DFT results

At the r²SCAN level, tetragonal CuH2K (I-42d) shows a lowest optical phonon frequency at Γ (imaginary shown as negative) of 77.11 cm⁻¹. According to HSE06+D3(BJ), orthorhombic C2CuP3 (Cmcm) (remark: doubtful: it relaxed to a cell whose proportions differ from the given one's by over 8%) has a lowest optical phonon frequency at Γ (imaginary shown as negative) of -35.35 cm⁻¹. According to BLYP, Li2MgZnBi2 (P-4m2) has a B0 of 27 GPa. At the PET-OMAD-S (machine-learned potential) level, orthorhombic B2CuTi2 (Cmmm) shows a mean atomic volume of 11 Å3/atom. According to r²SCAN, tetragonal Au2CuMo (P4mm) has an average DOS within approximately ±0.2 eV of the Fermi level of 0.528 states/eV per atom, a direction-averaged Drude plasma frequency of 5.139 eV, an intraband plasma energy for polarisation parallel to the basal plane of 5.760 eV, an intraband plasma frequency ωp (E ∥ c) of 3.586 eV, a direction-averaged ρλ of 11.09 10⁻¹⁶ Ω m² and a product of resistivity and electron mean free path in the ab plane of 9.018 10⁻¹⁶ Ω m². At the r²SCAN level, ZrO2 (P42/nmc) (+1.5% shear strain between [100] and [001]) shows a lowest optical phonon frequency at Γ (imaginary shown as negative) of 103.2 cm⁻¹, a mean electronic dielectric constant ε∞ of 5.072 and a zero-frequency electronic refractive index (directional average) of 2.252. Experimentally, ZrO2 (tetragonal, P42/nmc) has a refractive index of 2.05 (film, visible region, approximate). Experimentally, unstrained ZrO2 (tetragonal, P42/nmc) has an electronic permittivity of 4.9 (orientation average). At the r²SCAN level, Al4N3P (P-43m) (+1.5% biaxial strain in the (001) plane) shows a crystal density of 2.946 g/cm3, a ⟨dNN⟩ of 1.999 Å, a minimum first-shell coordination distance d_min of P of 2.203 Å, a largest P–ligand distance in the first coordination shell of 2.203 Å and a strain along the (001) plane normal of -1.550 %. According to r²SCAN, trigonal CdSeTeZn (P3m1) has a calculated band gap of 0.7 eV. According to GGA-PBEsol, tetragonal AsBaPt2 (I-42d) (pressure: 1.5 GPa) has a calculated band gap of 0.0 eV. According to HISS, cubic Co2GaRu (Fm-3m) (lattice parameters set to FeCo2Ga values) has a lowest optical phonon frequency at Γ (imaginary shown as negative) of 141.3 cm⁻¹. According to AM05, HfTaNb (I4mm) has a mean atomic volume of 19 Å3/atom. At the r²SCAN+D3(BJ)-ATM level, orthorhombic Na2S3Si (Cmc2_1) shows a lowest optical phonon frequency at Γ (imaginary shown as negative) of 72.32 cm⁻¹, a mean electronic dielectric constant ε∞ of 3.546 and a zero-frequency electronic refractive index (directional average) of 1.883. According to r²SCAN+rVV10, tetragonal Au2SiTe4Zn (I-4) (remark: doubtful: the gap is so narrow that the bands may be inverted) has a hole effective mass (harmonic mean over directions) of 0.062 m0. At the HSE12+SOC level, Sr2Au2ZnSi5 (Amm2) shows a mean atomic volume of 20 Å3/atom. At the GGA-PBEsol level, orthorhombic Al2As3In2Sb (Amm2) shows a Debye temperature derived from elastic moduli of 271.4 K. At the PET-OMat-S (machine-learned potential) level, orthorhombic Ag3Ba2Ga (Pmm2) shows an enthalpy of formation of -0.3 eV/atom.